DFT results

- BaCaSn2Cl8 (P-1, triclinic): r2SCAN+rVV10 electric field gradient (EFG) Vzz at barium nuclei -8.58 ×10²¹ V/m², Ba quadrupolar asymmetry parameter ηQ 1, magnitude of e²qQ/h at the Ba site 48.9 MHz, highest NQR transition frequency for Ba 28.2 MHz, electric field gradient (EFG) Vzz at calcium nuclei -1.20 ×10²¹ V/m², Ca quadrupolar asymmetry parameter ηQ 0.38
- Ba2SrAg3 (P4/mmm, tetragonal): r2SCAN electric field gradient (EFG) Vzz at barium nuclei -1.79 ×10²¹ V/m², Ba quadrupolar asymmetry parameter ηQ 0.00, magnitude of e²qQ/h at the Ba site 10.2 MHz, highest NQR transition frequency for Ba 5.10 MHz, electric field gradient (EFG) Vzz at strontium nuclei 3.70 ×10²¹ V/m², Sr quadrupolar asymmetry parameter ηQ 0.00
- YHf2Sn (Cmcm, orthorhombic): r2SCAN electric field gradient (EFG) Vzz at yttrium nuclei -3.38 ×10²¹ V/m², Y quadrupolar asymmetry parameter ηQ 0.02, electric field gradient (EFG) Vzz at tin nuclei 0.83 ×10²¹ V/m², Sn quadrupolar asymmetry parameter ηQ 0.75
- YIn3Te4 (R-3m, rhombohedral): r2SCAN+rVV10 electric field gradient (EFG) Vzz at yttrium nuclei -0.41 ×10²¹ V/m², Y quadrupolar asymmetry parameter ηQ 0.00
- AuSn4SeS2 (P2/m): r2SCAN electric field gradient (EFG) Vzz at selenium nuclei 6.50 ×10²¹ V/m², Se quadrupolar asymmetry parameter ηQ 0.13
- Hf3Cu2Ge3 (Cmcm, orthorhombic): r2SCAN electric field gradient (EFG) Vzz at copper nuclei -1.69 ×10²¹ V/m², Cu quadrupolar asymmetry parameter ηQ 0.81, magnitude of e²qQ/h at the Cu site 9.00 MHz, highest NQR transition frequency for Cu 4.97 MHz
- Sc3RhGa3Sn2 (P-62m, hexagonal): r2SCAN electric field gradient (EFG) Vzz at gallium nuclei -9.06 ×10²¹ V/m², Ga quadrupolar asymmetry parameter ηQ 0.04, magnitude of e²qQ/h at the Ga site 37.5 MHz, highest NQR transition frequency for Ga 18.7 MHz, electric field gradient (EFG) Vzz at tin nuclei -13.3 ×10²¹ V/m², Sn quadrupolar asymmetry parameter ηQ 0.00
- Li3Mn3TiO8 (P-1, triclinic): r2SCAN+U electric field gradient (EFG) Vzz at titanium nuclei 7.00 ×10²¹ V/m², Ti quadrupolar asymmetry parameter ηQ 0.49, magnitude of e²qQ/h at the Ti site 41.8 MHz, highest NQR transition frequency for Ti 8.73 MHz
- Mg2AgGa7 (P-4m2, tetragonal): r2SCAN electric field gradient (EFG) Vzz at magnesium nuclei 0.54 ×10²¹ V/m², Mg quadrupolar asymmetry parameter ηQ 0.35, magnitude of e²qQ/h at the Mg site 2.59 MHz, highest NQR transition frequency for Mg 0.759 MHz, electric field gradient (EFG) Vzz at silver nuclei -1.79 ×10²¹ V/m², Ag quadrupolar asymmetry parameter ηQ 0.00
- SrZn2SnGe (I4mm, tetragonal): r2SCAN electric field gradient (EFG) Vzz at strontium nuclei 1.92 ×10²¹ V/m², Sr quadrupolar asymmetry parameter ηQ 0.00, magnitude of e²qQ/h at the Sr site 14.1 MHz, highest NQR transition frequency for Sr 2.36 MHz, electric field gradient (EFG) Vzz at zinc nuclei -2.22 ×10²¹ V/m², Zn quadrupolar asymmetry parameter ηQ 0.05
- Ba2PdGe2 (C2/m, monoclinic): r2SCAN electric field gradient (EFG) Vzz at palladium nuclei 13.5 ×10²¹ V/m², Pd quadrupolar asymmetry parameter ηQ 0.04, magnitude of e²qQ/h at the Pd site 216 MHz, highest NQR transition frequency for Pd 64.7 MHz
- perovskite KVF3 (Pm-3m, cubic): r2SCAN+U electric field gradient (EFG) Vzz at potassium nuclei 0.00 ×10²¹ V/m², electric field gradient (EFG) Vzz at vanadium nuclei 0.00 ×10²¹ V/m², electric field gradient (EFG) Vzz at fluorine nuclei 6.82 ×10²¹ V/m², F quadrupolar asymmetry parameter ηQ 0.00